DFT results

Q: What does HSE06//r2SCAN+rVV10 give for the reaction 1/2 O2(g) → O(surface) on initially bare Ge(100), with buckled dimers (p(2×2)), after adsorbing 0.8 O per nm² (1.28 nm² cell) (remark: r2SCAN+rVV10 missed its lab check on metals; a rebuilt layer, which a real surface needn't reach)?
A: The coverage-averaged reaction energy, 0 → this coverage is -2.27 eV.